Calculated properties

pristine α-quartz SiO2(0001) reconstructed to close the surface with siloxane bridges, reaction SiH(NMe2)3 → SiH(NMe2)2* + NMe2* (dissociative adsorption), cell area 1.44 nm²
functional: r2SCAN+rVV10
remark: another bond may react more easily; may be largely strain
d(Si–O) of the new bond in the product: 1.67 Å
d(N–Si) of the new bond in the product: 1.71 Å